Crystal & Space group & System & Functional & Remark & Total spin moment per cell [μ_B] & Largest on-site spin moment [μ_B] \\
\hline
NbVO5 & P1 & Hf substituting for Nb, 1 in 4 & PBE+U & - & 0.998 & 0.250 \\
wurtzite MgTe & P6$_3$mc, hexagonal & As on the Te site, 1 in every 18 substituted & DFT (LDA) & doubtful: the moment doesn't fit the electron count, so bands are partly filled on this k-mesh & 0.750 & 0.314 \\
ordered Ga$_{0.5}$Al$_{1.5}$O$_3$ & R3, rhombohedral & Si on the Al site (site 3 of 3), dopant: Si, 16.7% & vdW-DF & doubtful & 0.000 & 0.000 \\
CdMgO$_6$Zn$_4$ & P3m1, trigonal & neutral missing Zn atom (site 1 of 4), 36-site supercell & DFT-PBE & doubtful: the moment doesn't fit the electron count, so bands are partly filled on this k-mesh & 1.747 & 0.302 \\
zinc-blende CdSe & F-43m & Mn substituting for Cd, 25% Mn & DFT-PBE & - & 5 & 4.159 \\
O$_5$SbTa & Pm, monoclinic & N on the O site (next to 2 Sb), 1 in every 20 substituted & DFT-PBEsol & - & 1 & 0.673 \\
CdCr$_2$Se$_4$ & I4$_1$/amd, tetragonal & Pb on the Cr site, 1 in every 8 substituted & PBE0 & - & 20 & 3.253 \\
InGaN2 & P3m1 & neutral In vacancy (site 1 of 3), 36-atom cell & PBE+D3(BJ) & - & 2.999 & 0.695 \\